DFT results

Formula  Case  Functional  Remark  Excess energy over a mechanical mixture of 0.5 perovskite CaTiO₃ and 0.5 perovskite NdAlO₃ [meV per formula unit]
perovskite CaTiO3 with 4 Nd for Ca and 4 Al for Ti in 8 formula units  one quasi-random cell, stress-free  LDA  not checked against measurements; the perovskite cell's tilts and polarity may come from its cation order  66.9